| formula | symmetry | case | functional | remark | result |
|---|---|---|---|---|---|
| BAs | F-43m | [210] tensile deformation with full transverse and shear relaxation | r²SCAN | this method missed its lab check | ideal tensile strength (first peak of the true stress) 35.7 GPa; ratio of the ideal strength to the Young's modulus 0.121 |
| Ru(0001) with a quarter monolayer of atomic oxygen adsorbed at hcp hollows in a (2×2) arrangement | - | O atom (in C12H9Co2O6; bonded to C; O-C 1.14 Å; one of 2 alike) of reacted dicobalt hexacarbonyl tert-butylacetylene (split into C12H9Co2O6 (on O and Ru) and H (on Ru)), surface concentration Γ = 0.57 nm⁻² | PBEsol ΔSCF on r2SCAN+rVV10 geometries | not checked against measurements; other products may be lower | core-level O 1s binding-energy shift (relative to O bonded to C in gaseous CCTBA, after adding the adsorbate-free surface's work function) -1.70 eV |
| germanium (100)-(2×1) with a single fluorine on each dimer atom | - | etch step (*Ge)GeF3 + Br(g) → *Ge• + GeBrF3(g) (Br• breaking the last Ge-Ge back bond; once the site has reacted with 2 F2), 1.28 nm² supercell | r2SCAN+rVV10 | not checked against measurements; other bonds change too; without the halogen atom's spin-orbit coupling | reaction energy (from the separated reactants to the separated products) -0.98 eV; reaction energy (from the separated reactants to the adsorbed products, before desorption) -1.73 eV |
| Mo(110) with 8.0 F per nm² on its terrace | - | etch step *MoF5 + *F → MoF6(g) (the Mo is an adatom, and takes F from the terrace), 1.12 nm² cell | transition-state theory on rev-vdW-DF2//r2SCAN+rVV10 | not checked against measurements; a higher saddle may lie on the way; a lower path may exist; the products lie above the transition state; the saddle may be that of another motion | log10 of the rate constant of crossing the barrier in s⁻¹ (25 °C) -7.6; log10 of the rate constant of crossing the barrier in s⁻¹ (250 °C) 0.8; log10 of the rate constant of crossing the barrier in s⁻¹ (600 °C) 5.3 |
| bare GaN (10-10) substrate | - | surface Ga atom (bonded to 3 N, and to I of the adsorbate; 0.2 Å below the adsorbate-free surface's top heavy atom; one of 2 alike) beside intact adsorbed SiH2I2, surface concentration Γ = 1.01 nm⁻² | HSE06 ΔSCF on r2SCAN+rVV10 geometries | its lab check passed, but had no case like this; at best metastable, as a reacted form is lower | core-level Ga 2p3/2 binding-energy shift (relative to the substrate's own line) 0.60 eV |
| reaction Pt(CH2CHCH2)2* → Pt(CH2CHCH2)* + CH2CHCH2* on Si-terminated PtSi(011) (axes b < a < c) precovered with 5.7 Cl per nm² | - | supercell area of 1.58 nm² | RPBE//rev-vdW-DF2 | the saddle is mainly another motion than the bond's breaking; the reactant is unbound in this method, so this means little | activation barrier from the adsorbed reactant 0.11 eV |
| amorphous GaZnO_x (Ga/Zn = 1/1) | - | O atom (bonded to 3 Ga at 1.86 to 1.89 Å), pristine structure from quench run 8 | r2SCAN with semicore states | such values missed their lab check; a learned potential made the glass | quadrupole coupling C_Q of ¹⁷O 5.44 MHz |
| interstitial H in amorphous In-Sn-Zn-O with an In:Sn:Zn atomic ratio of 1:1:1 | - | 150-atom supercell, sample 6 | DD-PBE0 + transition-state theory with r2SCAN prefactors | a learned potential made the glass; the activation energy is too high, to judge by measurements on In-Ga-Zn oxides | log10 of the defect's diffusivity in cm²/s (charge +1, at 100 °C) -20.0; log10 of the defect's diffusivity in cm²/s (charge +1, at 200 °C) -16.0; log10 of the defect's diffusivity in cm²/s (charge +1, at 300 °C) -13.4; log10 of the defect's diffusivity in cm²/s (charge +1, at 400 °C) -11.6 |
| amorphous mixed oxide of indium, gallium and zinc in the atomic proportions 1:1:2 | - | Zn atom (neighbours O at 1.97, 1.99 and 2.00 Å; H at 1.58 Å; nearest metal Zn at 2.91 Å; 1.58 Å from the defect) at an O vacancy holding one H (charge -1; as H on metal; the missing O was bonded to 1 In, 1 Ga and 2 Zn; nearest metals In at 1.7 Å, Zn at 2.1 Å, Zn at 2.2 Å, Ga at 2.6 Å and Ga at 3.5 Å) | HSE06 on r2SCAN geometries | such values missed their lab check; a learned potential made the glass; metals trap two of the electrons, and in HSE06 such forms are almost never as stable as charge +1 | quadrupole coupling C_Q of ⁶⁷Zn -19.6 MHz; field-gradient asymmetry η 0.23 |
| amorphous In-Ga oxide (In:Ga = 1:1) | - | O atom (bonded to 1 In and 2 Ga; 2.94 Å from the defect) at an O vacancy holding two H (charge 0; as two H on metals; the missing O was bonded to 2 In and 1 Ga; nearest metals Ga at 1.7 Å, In at 2.2 Å, In at 2.2 Å, In at 3.6 Å and Ga at 3.7 Å) | HSE06 on r2SCAN geometries | such values missed their lab check; a learned potential made the glass | quadrupole coupling C_Q of ¹⁷O 5.36 MHz |
| gas-phase ion-pair formation e⁻ + MnCp(CO)(N2) → MnCp(CO)⁻ + N2⁺ + e⁻ | - | - | ωB97M-V//ωB97X-D3(BJ) | not checked against measurements; a ground state's spin is unsure; spin-contaminated | thermochemical threshold energy at 0 K 15.60 eV |
| hexagonal AlN (P63mc) in which Si substitutes for 1.39% of the Al (dopant concentration 6.7×10²⁰ cm⁻³) | - | periodic neutral dopants, r2SCAN lattice of the undoped material, dopant site symmetry m, SOC not included | TASK on r2SCAN geometries | not checked against measurements | calculated band gap of the undoped host 5.874 eV |
| anatase TiO2 (I41/amd) doped with F on 3.12% of the O sites (1.8×10²¹ cm⁻³) | - | without spin-orbit coupling, periodic arrangement of neutral dopant atoms, undoped bulk r2SCAN cell dimensions | HSE06 on r2SCAN geometries | not checked against measurements | dopant scattering potential for electrons (rms matrix element times cell volume, between states 0.66 Å⁻¹ apart and 0.12 eV from the band edge) 3 eV Å³ |
| C-for-O substitution in the TiN(001)/a-HfO2/TiN(001) stack | - | interface 1, 2.3 Å from the electrode's outermost plane, site bonded to 2 Hf and 1 Ti, 8.6×10¹³ /cm² | HSE | one site in one model; includes another atom's leaving its site; includes a wider rearrangement of the stack; far spins add noise; not checked against measurements | formation energy at the electrode's Fermi level (against graphite and O2 molecules) 4.58 eV |
| lanthanum segregated at the Mo(001)∥TiN(001) coincidence interface | - | 1 solute per 0.79 nm², 8:9 surface unit cell match, twist angle 45°, TiN strain -0.7% and -0.7% | r²SCAN | this method missed its lab check; an idealized interface, with no sites tried inside the TiN | Rice-Wang change in the work of separation per solute atom (negative if embrittling) (solute on the TiN fracture surface) 1.32 eV; change in the work of separation per area (solute on the TiN fracture surface) 0.27 J/m² |
| amorphous GaZnO_x (Ga/Zn = 1/2) | - | Ga atom (bonded to 4 O at 1.80 to 1.90 Å) (the lower in coupling of 2 such), pristine structure from quench run 5 | r2SCAN with semicore states | such values missed their lab check; a learned potential made the glass | quadrupole coupling C_Q of ⁷¹Ga -21.8 MHz |
| bare NiAl(110) | - | ordered monolayer of the carboxylic acid C3H6O2 (R-COOH → RCOO* + ½ H2, R = ethyl) | rev-vdW-DF2 | not checked against measurements; a small difference, which magnifies errors | reaction energy per added molecule (on going from 3.46 to 4.33 per nm², negative if favourable) -1.7 eV |
| protonolysis reaction Sn(NH2)3Cl(g) + NH3(g) → Sn(NH2)4(g) + HCl(g) | - | - | ωB97X-D3(BJ) | - | Sn-N distance (new bond in the first product) 2.01 Å; Sn-N Mayer bond order (new bond in the first product) 0.99; Hirshfeld charge on the Sn in the first product 0.68 e; H-Cl distance (new bond in the second product) 1.28 Å; H-Cl Mayer bond order (new bond in the second product) 0.99 |
| rutile (TiO2) | - | Al_{Ti}-H_{i}, charge 0, atom: O with 2 Ti at 1.89 to 1.96 Å and 1 Al at 1.91 Å, 1.9 Å from the defect | r²SCAN | - | Bader charge of O (ground state) -1.27 e; change in the Bader charge of O (from the perfect crystal) -0.10 e |
| Si2H6 on Rh(211) with 1.7 hfac nm⁻² preadsorbed | - | 1.78 nm² cell, hfac: hexafluoroacetylacetonate | r2SCAN+rVV10//rev-vdW-DF2 | the same calculation in rev-vdW-DF2 missed its lab check on clean surfaces; an adsorbed state may be short-lived; only a state on top of the layer, and a chemisorbed one may have been missed; it may split as it lands; the layer has a lower arrangement that the search missed; the slab's lower magnetic state isn't used | adsorption energy (negative if bound) -0.38 eV |
| Al3Sc | Pm-3m | Br trapped at a vacancy of Al, Br next to 4 Sc and 8 Al, including the vacancy's formation, Br taken from Br2 gas, removed Al referred to the pure element | r2SCAN+rVV10 on rescaled r2SCAN geometries | not checked against measurements | solution energy (without zero-point energy) 1.90 eV; solution energy (with zero-point energy from r2SCAN) 1.91 eV |
| a 3-atom Bi cluster on β-Si3N4(10-10) with 4.5 NH2 and 4.5 NH per nm² | - | lowest form found, unreacted with the surface | r2SCAN+rVV10 | this method missed its lab check; may include a change of the surface itself | energy to detach one atom as an isolated adatom 2.18 eV |
| bare AlN(10-10) | - | C atom (bonded to H and 2 C) of intact adsorbed hexafluoroacetylacetone (enol), coverage 1.08 per nm² | r2SCAN ΔSCF on r2SCAN+rVV10 geometries | its lab check passed, but had no case like this; at best metastable, as a reacted form is lower | core-level C 1s binding energy (from the vacuum level of the adsorbate-free surface, calibrated to one measured line) 289.64 eV |
| initially bare Si(111), with adatoms and rest atoms (2×2), after adsorbing 7.8 F per nm² | - | 1.53 nm² cell | HSE06//r2SCAN+rVV10 | a rebuilt layer, which a real surface needn't reach; r2SCAN+rVV10 missed its lab check on level shifts | shift of the vacuum level from the unmodified surface (against the potential deep in the slab) 1.37 eV |
| monoclinic HfO2 | P2_1/c | point defect Os_{Hf}, charge +2, spin 1, about C1 symmetry, nucleus: O with 1 Os at 2.01 Å and 3 Hf at 2.19 to 2.32 Å, 2.01 Å from the atom with the most spin | PBEsol on HSE06 geometries | - | isotropic ¹⁷O hyperfine coupling a -2.07 MHz; axial ¹⁷O hyperfine coupling b (A∥ = a + 2b) -4.09 MHz; quadrupole coupling eQVzz/h of ¹⁷O -5.20 MHz; net spin on the atom (in its Voronoi cell) 0.080 electrons |
| free-standing (01-11) film of 6 cation layers cut from hexagonal (P-3m1) La2O3 | - | Miller indices referred to a 3.9 × 3.9 × 6.1 Å cell, under +2% biaxial strain, clean surfaces | r2SCAN+rVV10 | the same calculation in HSE06 missed its lab check; the k-mesh can miss a band edge | ionisation energy (from the bulk band edge, mean of both faces) 5.12 eV |
| SiGe (F-43m) with Mn on 6.25% of the Ge sites (1.5×10²¹ cm⁻³) | - | ordered alloy, periodic array of neutral dopants, at the undoped r2SCAN lattice, no spin-orbit coupling | TASK on r2SCAN geometries | not checked against measurements; its carriers are neither clearly free nor bound; the valence band edge is ill-defined | shift on doping of the lowest level into which the valence band edge splits (majority spin) -0.708 eV; spectral weight of the lowest level into which the valence band edge splits (majority spin) 33 %; shift on doping of the second-lowest level into which the valence band edge splits (majority spin) 0.803 eV; spectral weight of the second-lowest level into which the valence band edge splits (majority spin) 62 % |
| reaction AlCl* + H* → Al* + HCl* on Al/Cu-terminated θ-CuAl2(101) | - | - | RPBE//rev-vdW-DF2 | this method puts whole depositions too far uphill | reaction energy (each species adsorbed separately) 1.59 eV |
| reaction 5 Ti(CH3CH(CH3)O)4(g) + 3 Si2H6(g) → Ti5Si3(s) + 20 CH3C(CH3)O(g) + 13 H2(g) + 3 SiH4(g) | - | - | RPBE//rev-vdW-DF2 | this method missed its lab check, putting depositions too far uphill | electronic reaction energy 23.39 eV; reaction free energy with each gas at 1 bar (200 °C) -0.33 eV; reaction free energy with each gas at 1 bar (300 °C) -4.50 eV; reaction free energy with each gas at 1 bar (400 °C) -8.67 eV |
| ZrO2 in the monoclinic P21/c phase, Sc substituting on 6.25% of cation sites and H on 3.12% of anion sites | - | zero stress, one Zr30Sc2O62H2 special quasirandom structure (SQS) | r2SCAN+rVV10 | not checked against measurements | energy relative to the polar Pca21 phase -39.2 meV per formula unit |
| interstitial O near the interface of amorphous HfO2 on amorphous SiO2 | - | 1.0 Å into the amorphous HfO2 from interface 2, bonded to 2 Hf + 1 O at charge +2, bonded to 2 Hf + 1 Si at charge -2 | HSE | one site in one model; a metastable level; the defect moves or rebonds away from this site; not converged with the cell's size; this method missed its lab check; includes rebonding | vertical level above valence band of amorphous HfO2 (charge -1 to -2) 4.03 eV; relaxation energy after the vertical transition (charge -1 to -2) 2.14 eV; vertical level above valence band of amorphous HfO2 (charge -2 to -1) 0.22 eV; relaxation energy after the vertical transition (charge -2 to -1) 1.67 eV; mass-weighted displacement ΔQ between the charge states (-1/-2) 18.7 amu^½ Å |
| amorphous mixed oxide of indium, gallium and zinc in the atomic proportions 1:4:1 | - | In atom (bonded to 5 O; 3.41 Å from the defect) at interstitial H (charge +1; as a hydroxyl; nearest metals Ga at 2.4 Å, In at 2.7 Å, Ga at 3.0 Å, Zn at 3.1 Å and Ga at 3.4 Å) | r²SCAN | such values missed their lab check, which had only other elements; a learned potential made the glass | quadrupole coupling C_Q of ¹¹⁵In 133 MHz; field-gradient asymmetry η 0.63 |